First-principles data

Compound & Symmetry & Case & Functional & Remark & Result \\
\hline
cubic diamond (carbon) & - & substitutional Li atom (Li_C), charge -1, spin 1, about Cs symmetry, nucleus: C with 3 C at 1.49 Å and 1 Li at 1.81 Å, with the most spin, mean of 2 alike & r2SCAN on HSE06 geometries & in a test radical the isotropic part was over 25% off the all-electron value & isotropic ¹³C hyperfine coupling a 72.9 MHz; axial ¹³C hyperfine coupling b (A∥ = a + 2b) 28.1 MHz \\
4H-carborundum & - & substitutional B on the Si site paired with substitutional vanadium on the Si site, 4H polytype, charge -1, spin 1/2, on the hexagonal site of Si and the quasi-cubic site of Si, about C1 symmetry, nucleus: C with 3 Si at 1.87 to 1.88 Å and 1 V at 2.02 Å, 2.02 Å from the atom with the most spin & r2SCAN on HSE06 geometries & in a test radical the isotropic part was over 25% off the all-electron value & isotropic ¹³C hyperfine coupling a -16.6 MHz; axial ¹³C hyperfine coupling b (A∥ = a + 2b) 0.87 MHz \\
m-hafnium(IV) oxide & - & C–Zr defect pair (C_O–Zr_Hf), charge +3, spin 1/2, on the O site with 3 Hf at a mean 2.08 Å, about C1 symmetry, nucleus: C with 2 O at 1.38 to 1.40 Å, 2 Hf at 2.31 to 2.45 Å and 1 Zr at 2.63 Å, part of the defect and with the most spin & PBEsol on HSE06 geometries & - & isotropic ¹³C hyperfine coupling a 73.7 MHz; axial ¹³C hyperfine coupling b (A∥ = a + 2b) 52.3 MHz; net spin on the atom (in its Voronoi cell) 0.489 electrons \\
diamond cubic elemental silicon & No. 227 & Bi–C defect pair (Bi_Si–C_Si), charge 0, spin 1/2, about C3v symmetry, nucleus: C with 3 Si at 1.93 Å and 1 Bi at 2.60 Å, part of the defect and with the most spin & r2SCAN on HSE06 geometries & in a test radical the isotropic part was over 25% off the all-electron value & isotropic ¹³C hyperfine coupling a 134 MHz; axial ¹³C hyperfine coupling b (A∥ = a + 2b) 27.0 MHz \\
low quartz (silicon(IV) oxide) & - & C–Zr defect pair (C_O–Zr_Si), charge +1, spin 1/2, about C1 symmetry, nucleus: C with 1 O at 1.35 Å, 1 Si at 1.82 Å and 1 Zr at 2.13 Å, part of the defect and with the most spin & DD-PBE0 on HSE06 geometries & a lower, rearranged state exists & isotropic ¹³C hyperfine coupling a 81.4 MHz; axial ¹³C hyperfine coupling b (A∥ = a + 2b) 56.1 MHz; net spin on the atom (in its Voronoi cell) 0.662 electrons \\